Calculated properties

| compound | symmetry | case | functional | remark | result |
|---|---|---|---|---|---|
| Ge7Si5 | Pm | - | PET-MAD-S 1.6 (machine-learned potential) | - | elastic-constant Debye temperature T_D 393.9 K |
| Ta2AlC | P63/mmc | at 15 GPa | r2SCAN+SOC | - | cell volume per atom 13.4 Å^3/atom |
| LiCrSe2 | No. 166 | - | GGA-PBEsol | without LO-TO splitting | top zone-centre optical mode 279 cm-1 |
| Sc5Bi4Se | No. 71 | - | PET-MAD-S 1.6 (machine-learned potential) | - | formation energy per atom -1.04 eV atom⁻¹ |